Computed values

| formula | space group | system | theory | remark | result | measured |
|---|---|---|---|---|---|---|
| YScIrZn | - | thin film exposing the (110) face, thickness of about 10 Å, with substitution of the outermost Sc by Lu | BEEF-vdW | - | density of states within about 0.2 eV of the Fermi energy 0.772 states/eV per atom | - |
| (110)-oriented tetragonal TaMo2 surface | P4/mmm, no. 123 | d_slab = 4.5 Å | HSE06 | - | work function 4.5 eV | - |
| Sn2PtS6 | - | neutral vacant tin site in a sheet, 27-site supercell | HSE06 | - | E_vac − E_VBM 6.3 eV | - |
| trigonal PtCoGe | P3m1, no. 156 | - | BEEF-vdW | doubtful: it includes the strain energy of another functional's geometry | formation energy from the elements -0.1 eV/atom | - |
| (10-10)-oriented hexagonal La3Ir2PtSn3 surface | P-62m, no. 189 | d_slab = 19.4 Å | v2-sregTM | - | work function 2.8 eV | - |
| triclinic Sn3Ge5Si6 | P1, no. 1 | gallium dopant on a tin site (next to 1 Ge, 1 Si and 2 Sn), substitution level 1/6 | r²SCAN | - | calculated E_LUMO − E_HOMO 0.000 eV | - |
| Be2GeSiAs2P2 | P1 | - | GGA-PBEsol | - | harmonic mean of the directional hole effective masses 0.262 m_0; G_Hill 60.86 GPa; aggregate Young's modulus Y (VRH) 147.8 GPa; maximum zone-centre phonon frequency ω_max of the modelled cell 603.3 cm-1; ΔE_mix vs. I-4 Be2GeSiP4 and I-4 Be2GeSiAs4 2.970 meV atom⁻¹; VRH Poisson's ratio 0.214 | - |
| (001)-oriented cubic cerium monoantimonide surface | Fm-3m, no. 225 | d_slab = 9.4 Å | HSE06 | - | calculated band gap 0.0 eV | bulk CeSb (Fm-3m): band gap = 0 eV (a metal, no gap) |
| Co5Cu7 | Cmmm | - | GGA-PBEsol | - | formation energy from the elements 0.1 eV/atom | - |
| orthorhombic Cs2Te3 | Immm, no. 71 | - | HSE06 | - | calculated direct band gap 1.289 eV | - |
| rhombohedral Sc4RhInGa2 | R-3m, no. 166 | - | optPBE-vdW | doubtful: it includes the strain energy of another functional's geometry | formation energy from the elements -0.6 eV/atom | - |
| A15 Nb3Al | Pm-3n | Ni substituting for Al, 1 in 8 | OFR2 | - | density of states within about 0.4 eV of the Fermi energy 1.227 states/eV per atom | - |